Calculated properties

Crystal & System & Theory & new Si-Ge bond length in the product [angstrom] \\
\hline
H-terminated Ge(100)-(2×1) with one H per dimer atom & reaction Ge-H* + SiH2(NEt2)2 → Ge-SiH2(NEt2)* + HNEt2 (ligand exchange on a hydrogen-ended surface), 1.28 nm² cell & r2SCAN+rVV10 & 2.40 \\